First-principles data

Crystal & Symmetry & System & Theory & Remark & Result \\
\hline
α-Al2O3 & R-3c & H on O's site, charge +1, no free-carrier scattering, 1e20 defects/cm³, 300 K, relaxation-time approximation & PBEsol (partly with r²SCAN force constants) + T-matrix and Boltzmann transport & the same calculation in r2SCAN missed its lab check on dopants that give free carriers; the defect's scattering is probably a little low & phonon frequency (below which 50% of the heat is carried) 4.6 THz; phonon mean free path (below which 50% of the heat is carried) 50 nm \\
shorted thin-film capacitor of wurtzite-structured Al0.75Sc0.25N(0001) with Ta-terminated TaC(111) as top and bottom electrodes & - & 8 cation layers thick, ordered alloy with minority cations in zigzag chains, rock-salt TaC strained to match the film, abrupt interfaces, single domain & TASK on r²SCAN+rVV10 geometries & the same calculation in r2SCAN+rVV10 missed its lab check; includes any change in the interface's bonding & change in the electron barrier on polarization switching (pointing away from the electrode minus toward it) 1.00 eV \\